When an adlayer of CH3 on Si-terminated Mo5Si3(110) (1.01 nm² cell) is calculated with rev-vdW-DF2 (remark: not checked against measurements), the mean adsorption energy per adsorbate (negative if bound) (10.9 per nm²) is -1.81 eV.
We ran rev-vdW-DF2 on an adlayer of CO on Rh(211) (1.07 nm² cell) and found that its mean adsorption energy per adsorbate (negative if bound) (14.1 per nm²) is -1.64 eV and its mean adsorption energy per adsorbate (negative if bound) (15.0 per nm²) is -1.51 eV.
We ran RPBE//rev-vdW-DF2 on an adlayer of chd on Al-terminated RuAl(100) (1.07 nm² cell, chd: 1,3-cyclohexadiene) (remark: not checked against measurements) and found that its mean adsorption energy per adsorbate (negative if bound) (0.9 per nm²) is -0.72 eV, its mean adsorption energy per adsorbate (negative if bound) (1.9 per nm²) is -0.62 eV and its mean adsorption energy per adsorbate (negative if bound) (2.8 per nm²) is -0.46 eV.
When adsorbed C2H4 on Si-terminated IrSi(011), with lattice axes ordered b < a < c (1.57 nm² of surface per periodic cell) is calculated with r²SCAN+rVV10//rev-vdW-DF2 (remark: not checked against measurements; a forced packing, past saturation; lies above a mixture of thinner and denser layers in rev-vdW-DF2), the mean adsorption energy per adsorbate (negative if bound) (5.7 per nm²) is -1.26 eV.
We ran rev-vdW-DF2 on NO adsorbed on Mo(321) (1.11 nm² of surface per periodic cell) (remark: the surface itself rearranges) and found that its mean adsorption energy per adsorbate (negative if bound) (11.7 per nm²) is -3.31 eV.
When CO adsorbed on Ru(10-15) (1.35 nm² of surface per periodic cell) is calculated with RPBE//rev-vdW-DF2, the mean adsorption energy per adsorbate (negative if bound) (0.7 per nm²) is -1.42 eV, the mean adsorption energy per adsorbate (negative if bound) (3.0 per nm²) is -1.57 eV, the mean adsorption energy per adsorbate (negative if bound) (5.9 per nm²) is -1.59 eV, the mean adsorption energy per adsorbate (negative if bound) (8.9 per nm²) is -1.49 eV, the mean adsorption energy per adsorbate (negative if bound) (11.8 per nm²) is -1.22 eV and the mean adsorption energy per adsorbate (negative if bound) (14.8 per nm²) is -0.88 eV.
We ran r²SCAN+rVV10//rev-vdW-DF2 on CO-covered Si/Ti-terminated C54-TiSi2(131) (a < b < c setting) (1.11 nm² of surface per periodic cell) (remark: not checked against measurements) and found that its mean adsorption energy per adsorbate (negative if bound) (12.7 per nm²) is -1.05 eV.
We ran rev-vdW-DF2 on an adlayer of AlCl on Al/Ni-terminated NiAl(110) (0.94 nm² cell) (remark: not checked against measurements; a forced packing, past saturation) and found that its mean adsorption energy per adsorbate (negative if bound) (12.8 per nm²) is -1.50 eV.
When the C6H6 adlayer on the Si-terminated (10-11) surface of hexagonal MoSi2 (1.07 nm² of surface per periodic cell) is calculated with optB88-vdW//rev-vdW-DF2 (remark: not checked against measurements), the mean adsorption energy per adsorbate (negative if bound) (1.9 per nm²) is -0.01 eV.
We ran RPBE//rev-vdW-DF2 on CO adsorbed on Ni/Si-terminated NiSi(111) (1.16 nm² of surface per periodic cell) (remark: not checked against measurements; the surface itself rearranges; at best metastable in rev-vdW-DF2; a forced packing, past saturation) and found that its mean adsorption energy per adsorbate (negative if bound) (12.1 per nm²) is -0.02 eV.
We ran optB88-vdW//rev-vdW-DF2 on NH3 adsorbed on Co/Si-terminated CoSi2(110) (1.21 nm² of surface per periodic cell) (remark: not checked against measurements) and found that its mean adsorption energy per adsorbate (negative if bound) (0.8 per nm²) is -1.05 eV, its mean adsorption energy per adsorbate (negative if bound) (3.3 per nm²) is -0.85 eV and its mean adsorption energy per adsorbate (negative if bound) (4.9 per nm²) is -0.69 eV.
When CO adsorbed on W(110) (1.14 nm² of surface per periodic cell) is calculated with r²SCAN+rVV10//rev-vdW-DF2 (remark: at best metastable in rev-vdW-DF2; a forced packing, past saturation), the mean adsorption energy per adsorbate (negative if bound) (18.4 per nm²) is -1.03 eV.
We ran rev-vdW-DF2 on a 1,3-cyclohexadiene overlayer on iridium(111) (1.61 nm² cell, chd: 1,3-cyclohexadiene) (remark: not checked against measurements; a forced packing, past saturation) and found that its mean adsorption energy per adsorbate (negative if bound) (3.1 per nm²) is -1.69 eV and its mean adsorption energy per adsorbate (negative if bound) (5.0 per nm²) is -0.39 eV.
We ran RPBE//rev-vdW-DF2 on NH3(ads) on θ-phase CuAl2(001), Al termination (1.46 nm² of surface per periodic cell) (remark: not checked against measurements; at best metastable in rev-vdW-DF2; the program warned about an electronic state) and found that its mean adsorption energy per adsorbate (negative if bound) (6.8 per nm²) is -0.11 eV.
When NH3-covered Si-terminated ZrSi2(021) (c < a < b setting) (0.92 nm² of surface per periodic cell) is calculated with rev-vdW-DF2 (remark: not checked against measurements), the mean adsorption energy per adsorbate (negative if bound) (1.1 per nm²) is -0.96 eV, the mean adsorption energy per adsorbate (negative if bound) (2.2 per nm²) is -0.87 eV, the mean adsorption energy per adsorbate (negative if bound) (3.3 per nm²) is -0.77 eV, the mean adsorption energy per adsorbate (negative if bound) (4.4 per nm²) is -0.70 eV, the mean adsorption energy per adsorbate (negative if bound) (5.5 per nm²) is -0.61 eV and the mean adsorption energy per adsorbate (negative if bound) (6.6 per nm²) is -0.53 eV.
We ran optB88-vdW//rev-vdW-DF2 on NH3 adsorbed on N/Ti-terminated TiN(100) (1.07 nm² of surface per periodic cell) (remark: not checked against measurements) and found that its mean adsorption energy per adsorbate (negative if bound) (0.9 per nm²) is -0.89 eV, its mean adsorption energy per adsorbate (negative if bound) (3.7 per nm²) is -0.83 eV, its mean adsorption energy per adsorbate (negative if bound) (5.6 per nm²) is -0.81 eV, its mean adsorption energy per adsorbate (negative if bound) (7.5 per nm²) is -0.73 eV and its mean adsorption energy per adsorbate (negative if bound) (11.2 per nm²) is -0.52 eV.
When CO adsorbed on Si-terminated tetragonal WSi2(112) (1.24 nm² of surface per periodic cell) is calculated with r²SCAN+rVV10//rev-vdW-DF2 (remark: not checked against measurements; the surface itself rearranges; at best metastable in rev-vdW-DF2), the mean adsorption energy per adsorbate (negative if bound) (8.0 per nm²) is -0.83 eV and the mean adsorption energy per adsorbate (negative if bound) (12.1 per nm²) is -0.64 eV.
We ran optB88-vdW//rev-vdW-DF2 on an adlayer of CH3 on Pt(111) (1.29 nm² cell) and found that its mean adsorption energy per adsorbate (negative if bound) (0.8 per nm²) is -2.25 eV, its mean adsorption energy per adsorbate (negative if bound) (3.1 per nm²) is -2.24 eV, its mean adsorption energy per adsorbate (negative if bound) (4.7 per nm²) is -2.22 eV, its mean adsorption energy per adsorbate (negative if bound) (6.2 per nm²) is -2.18 eV, its mean adsorption energy per adsorbate (negative if bound) (7.8 per nm²) is -2.09 eV and its mean adsorption energy per adsorbate (negative if bound) (9.3 per nm²) is -1.94 eV.
When a layer of adsorbed CH3 on silicon-terminated NbSi2 (10-12) (1.53 nm² of surface per periodic cell) is calculated with r²SCAN+rVV10//rev-vdW-DF2 (remark: not checked against measurements), the mean adsorption energy per adsorbate (negative if bound) (0.7 per nm²) is -2.52 eV, the mean adsorption energy per adsorbate (negative if bound) (2.6 per nm²) is -2.48 eV, the mean adsorption energy per adsorbate (negative if bound) (3.9 per nm²) is -2.44 eV and the mean adsorption energy per adsorbate (negative if bound) (5.2 per nm²) is -2.42 eV.
We ran rev-vdW-DF2 on a layer of adsorbed AlF on aluminum-terminated Al3Ti (110) (1.4 nm² of surface per periodic cell) (remark: not checked against measurements; lies above a mixture of thinner and denser layers in rev-vdW-DF2) and found that its mean adsorption energy per adsorbate (negative if bound) (4.3 per nm²) is -1.91 eV.
When PF3 adlayer on the Ru/Si-terminated RuSi(110) surface (CsCl structure) (0.97 nm² of surface per periodic cell) is calculated with rev-vdW-DF2 (remark: not checked against measurements; at best metastable in rev-vdW-DF2; a forced packing, past saturation), the mean adsorption energy per adsorbate (negative if bound) (7.2 per nm²) is -0.29 eV.